Ag$_{3}$SiTe$_{4}$ (space group I$\bar{4}$2m); HSE06; calculated band gap: 0.0 eV
GaMnNi$_{6}$ (space group P$\bar{6}$m2); PBEsol+DMFT; calculated band gap: 0.0 eV